{"formula": "bare Cu(111) slab", "case": "reaction RuO4 → RuO3* + O* at a full inhibitor layer of trichloro(propyl)silane (bound by Si(nPr)Cl3 → SiC3H7Cl2* + Cl*; 2.0 per nm²), lateral cell area 1.48 nm², under 10 Pa of gas", "xc": "transition-state theory on optB88-vdW//r2SCAN+rVV10", "remark": "not checked against measurements; from a constrained structure, not a true saddle; the inhibitors move aside, over an unknown barrier; the rate leaves out the wait in a deeper state, so may be far too fast; the top may be a constrained point on the way into the layer; with estimated vibrations", "Arrhenius activation energy referenced to the adsorbed state at 250 °C [eV]": 0.32, "common logarithm of the forward reaction rate coefficient (per second, from the adsorbed state) at 250 °C": 9.0, "log10 k_r (reverse reaction, k_r in s⁻¹) at 250 °C": -15.7, "decadic logarithm of the reaction probability per incident molecule at 250 °C": -0.9}
{"formula": "amorphous Si3N4 with surface densities of 4.3 NH2 and 4.3 NH per nm²", "case": "reaction N-H* + HfCl4 → N-HfCl3* + HCl at a full inhibitor layer of benzoic acid (bound by PhCOOH + NH2* → C7H5O2* + NH3; 4.3 per nm²), less one molecule per cell,, lateral cell area 1.16 nm², under 10 Pa of gas", "xc": "transition-state theory on r2SCAN+rVV10", "remark": "not checked against measurements; its edge-sharing tetrahedra may be unusually reactive; one patch of a glass that a learned potential made; the slab has a lower form; with estimated vibrations", "Arrhenius activation energy referenced to the adsorbed state at 250 °C [eV]": 1.54, "base-10 logarithm of the Arrhenius A factor for reaction from the adsorbed precursor state in s⁻¹ at 250 °C": 10.8, "common logarithm of the forward reaction rate coefficient (per second, from the adsorbed state) at 250 °C": -4.1, "log10 k_r (reverse reaction, k_r in s⁻¹) at 250 °C": 11.1, "decadic logarithm of the reaction probability per incident molecule at 250 °C": -15.8}
{"formula": "model native oxide of Cu: Cu2O(100), bridging OH coverage 5.6 per nm²", "case": "reaction HfCl4 → HfCl3* + Cl* at a full inhibitor layer of ethanol (bound by EtOH + OH* → C2H5O* + H2O; 5.6 per nm²), less one molecule per cell,, lateral cell area 1.43 nm², under 10 Pa of gas", "xc": "transition-state theory on r2SCAN+rVV10", "remark": "not checked against measurements; a higher saddle may lie on the way; with estimated vibrations", "Arrhenius activation energy referenced to the adsorbed state at 250 °C [eV]": 0.20, "base-10 logarithm of the Arrhenius A factor for reaction from the adsorbed precursor state in s⁻¹ at 250 °C": 12.9, "common logarithm of the forward reaction rate coefficient (per second, from the adsorbed state) at 250 °C": 11.0, "log10 of forward reaction events per site per second at 250 °C, disregarding the reverse reaction": 4.1}
{"formula": "AlN(0001), with NH2 on three in four of the top Al atoms and NH3 on the rest", "case": "reaction Ru(chd)(CO)3 → Ru(chd)(CO)2* + CO (Ru(chd)(CO)3 = tricarbonyl(1,3-cyclohexadiene)ruthenium), 1.00 nm² cell, gas at 10 Pa", "xc": "transition-state theory on optB88-vdW//r2SCAN+rVV10", "remark": "r2SCAN+rVV10 missed its lab check on sticking probabilities; the polar slab has an unscreened field", "Arrhenius activation energy referenced to the adsorbed state at 250 °C [eV]": 1.96, "common logarithm of the forward reaction rate coefficient (per second, from the adsorbed state) at 250 °C": -5.3, "log10 k_r (reverse reaction, k_r in s⁻¹) at 250 °C": 11.8, "decadic logarithm of the reaction probability per incident molecule at 250 °C": -17.3}
{"formula": "bare Ru(0001) slab", "case": "reaction HfCpCl3 → C5H4Cl3Hf* + H* (by C-H scission; HfCpCl3 = trichloro(cyclopentadienyl)hafnium) at a full inhibitor layer of aniline (bound by aniline → C6H6N* + ½ H2; 1.9 per nm²), lateral cell area 1.57 nm², under 10 Pa of gas", "xc": "transition-state theory on rev-vdW-DF2//r2SCAN+rVV10", "remark": "not checked against measurements; with estimated vibrations", "Arrhenius activation energy referenced to the adsorbed state at 250 °C [eV]": 1.02, "common logarithm of the forward reaction rate coefficient (per second, from the adsorbed state) at 250 °C": 3.5, "log10 k_r (reverse reaction, k_r in s⁻¹) at 250 °C": 7.8, "decadic logarithm of the reaction probability per incident molecule at 250 °C": 0.0}
{"formula": "O-covered TiN(111) (1 ML O in the sites the next N layer would occupy), 1/3 of the O carrying H", "case": "reaction O-H* + Mo(cht)(CO)3 → O-Mo(CO)3(cht·H)* (Mo(cht)(CO)3 = tricarbonyl(cycloheptatriene)molybdenum), lateral cell area 0.93 nm², under 10 Pa of gas", "xc": "transition-state theory on optB88-vdW//r2SCAN+rVV10", "remark": "r2SCAN+rVV10 missed its lab check on sticking probabilities; a higher saddle may lie on the way; a lower path may exist; crowded by its periodic images; with estimated vibrations", "Arrhenius activation energy referenced to the adsorbed state at 250 °C [eV]": 1.19, "common logarithm of the forward reaction rate coefficient (per second, from the adsorbed state) at 250 °C": 1.8, "log10 of forward reaction events per site per second at 250 °C, disregarding the reverse reaction": -3.2}
{"formula": "bare W(110)", "case": "reaction Hf(NMe2)4 → C8H23HfN4* + H* (by C-H scission; Hf(NMe2)4 = tetrakis(dimethylamido)hafnium) at a full inhibitor layer of butanoic acid (bound by nPrCOOH → C4H7O* + O* + ½ H2; 4.0 per nm²), 1.48 nm² cell, gas at 10 Pa", "xc": "transition-state theory on optB88-vdW//r2SCAN+rVV10", "remark": "not checked against measurements; an unconfirmed saddle; with estimated vibrations", "Arrhenius activation energy referenced to the adsorbed state at 250 °C [eV]": 0.67, "common logarithm of the forward reaction rate coefficient (per second, from the adsorbed state) at 250 °C": 2.0, "decadic logarithm of the reaction probability per incident molecule at 250 °C": -6.6}
{"formula": "monoclinic HfO2(-111) chlorinated to 2.3 Cl/nm² at terminal sites and 6.9 Cl/nm² at bridging sites", "case": "reaction Cl* + SiMe3(NMe2) → NMe2* + SiMe3Cl (SiMe3(NMe2) = (dimethylamino)trimethylsilane), lateral cell area 1.31 nm², under 10 Pa of gas", "xc": "transition-state theory on optB88-vdW//r2SCAN+rVV10", "remark": "r2SCAN+rVV10 missed its lab check on sticking probabilities; includes the strain of a crowded layer", "Arrhenius activation energy referenced to the adsorbed state at 250 °C [eV]": 2.77, "common logarithm of the forward reaction rate coefficient (per second, from the adsorbed state) at 250 °C": -16.9, "log10 k_r (reverse reaction, k_r in s⁻¹) at 250 °C": -10.7, "decadic logarithm of the reaction probability per incident molecule at 250 °C": -28.9}